Ge2Ga2Te5 [P-3m1] by PBEsol (remark: doubtful: it includes the strain energy of another functional's geometry) -> enthalpy of formation -0.2 eV/atom